Meep, on r²SCAN+rVV10 with the gap of HSE06 predicts that AgBiHg2Ti4O12 [Immm] has an efficiency of one zone of a flat lens at a wavelength of 633 nm of 75 %.
Meep, on r²SCAN with the gap of HSE06 gives PbTi2SnO6 [R3m] an efficiency of one zone of a flat lens at a wavelength of 633 nm of 66 %.